We ran rev-vdW-DF2 on cyclo[C(C)CCCCHCH]* → CC(C)CHCHCC* on Ru(10-15) (remark: this method missed its lab check) and found that its forward activation barrier from the adsorbed reactant is 0.78 eV. When the reaction CH2CO* → CHCO* + H* on Mo(110) is calculated with rev-vdW-DF2 (remark: this method missed its lab check), the forward activation barrier from the adsorbed reactant is 0.55 eV and the Ea,app (from the gas-phase reactant) is -2.28 eV.